crystal, symmetry, case, method, remark, result
zinc blende GaN with Zn on 4.17% of the cation sites and Ge on 4.17% of the cation sites, -, "stress-free, one quasi-random Ga44Zn2Ge2N48 cell", HSE06 on r²SCAN+rVV10 geometries, not checked against measurements, relative energy with respect to the wurtzite phase 24.7 meV per formula unit
clean Si0.5Ge0.5(100)-p(2×2) with asymmetric dimers after uptake of 8.2 H/nm², -, 1.23 nm² surface cell, r²SCAN+rVV10, "a rebuilt layer, which a real surface needn't reach; from a provisional projection; one random arrangement of the alloy", "average ICOHP of the H-Ge bonds for added H coordinated to 1 Ge -6.05 eV; ⟨ICOBI⟩(H–Ge), added H, CN_Ge = 1 0.94"
In-Ga-O in the amorphous phase (In:Ga at. ratio 1:2), -, "O atom (neighbours Ga at 1.84 Å (which has 4 O), In at 2.07 Å (5 O), In at 2.16 Å (6 O)), quenched structure 7, no defects, broadening of 1 eV, energy axis shifted so the ZnO peak matches experiment", r²SCAN with a full core hole, such values missed their lab check; a learned potential made the glass, O K-edge onset energy (σ = 0.25 Mb) 531.94 eV; normalized first moment of the O K-edge XAS spectrum over 528–548 eV 538.43 eV; O K-edge XAS peak position (1st of 4 peaks) 533.7 eV; photon energy of O K-edge absorption peak 2 of 4 537.4 eV; energy position of peak 3 of 4 in the O K-edge absorption spectrum 539.5 eV; photon energy of the 4th of 4 absorption maxima at the oxygen K edge 544.5 eV
BN, F-43m, "Cr on B's site, charge -2, spin 5/2, about Td symmetry, nucleus: N with 4 B at 1.56 to 1.57 Å, 4.69 Å from the atom with the most spin, mean of 4 alike", DD-PBE0 on HSE06 geometries, -, ¹⁴N isotropic hyperfine coupling constant 0.68 MHz; ¹⁴N anisotropic hyperfine constant b (A∥ = a + 2b) 0.04 MHz; ¹⁴N nuclear quadrupole coupling constant 0.06 MHz; spin density integrated over the atom's Voronoi cell 0.001 electrons
"Mg,Ta-codoped polar orthorhombic HfO2 (Pca2₁) with 3.12% Mg and 6.25% Ta on the cation sites", -, "stress-free, Hf29Ta2MgO64 SQS supercell, one configuration", r²SCAN, not checked against measurements, bulk modulus (Voigt–Reuss–Hill average) 213 GPa; shear modulus (Voigt–Reuss–Hill average) 115 GPa
diamond cubic Si, Fd-3m, "Se on Si's site next to Se on Si's site, charge +1, spin 1/2, about D3d symmetry, nucleus: Si with 4 Si at 2.35 to 2.36 Å, 5.86 Å from the atom with the most spin, mean of 12 alike", r²SCAN on HSE06 geometries, probably depends on the cell's size; sensitive to the k-mesh; the isotropic part lacks core polarization, isotropic part of the ²⁹Si hyperfine tensor -9.80 MHz; ²⁹Si anisotropic HFCC A_aniso (A∥ = A_iso + 2A_aniso) -0.39 MHz
cubic diamond (C), -, "Al at a substitutional site paired with S at a substitutional site, most stable geometry for each charge state", DD-r²SCAN, -, "relaxation volume in charge state -1 with the Fermi level at the valence band maximum 18.9 Å^3; relaxation volume for q = -1, EF at the CBM 18.1 Å^3; biaxial strain coefficient of the defect formation energy ((001) plane, tensile positive), lowest value over all orientations, charge state -1, Fermi energy at the valence-band edge -1272 meV/%; max. slope of formation energy vs. (001) biaxial tensile strain across orientational variants of the defect, q = -1, EF = VBM -850 meV/%; minimum ∂E_form/∂ε over orientations, uniaxial tension along [110] with lateral relaxation, charge state -1, Fermi level at Ev -933 meV/%; max ∂E_form/∂ε for [110] uniaxial stress, tension positive, maximum taken over orientations, charge state q = -1, εF = VBM -326 meV/%"
gas-phase protolysis Al(CH3CH(CH3)O)(CH3)2 + CH3C(O)OH → Al(CH3CH(CH3)O)(CH3C(O)O)(CH3) + CH4, -, -, transition-state theory with Eckart tunneling on ωB97M-V//ωB97X-D3(BJ), "this method missed its lab check on rates; overstated, as the saddle lies below the reactants", log10(k∞/k_coll) at 100 °C 0.0; log10(k∞/k_coll) at 200 °C -0.1; log10(k∞/k_coll) at 300 °C -0.8; log10(k∞/k_coll) at 400 °C -1.6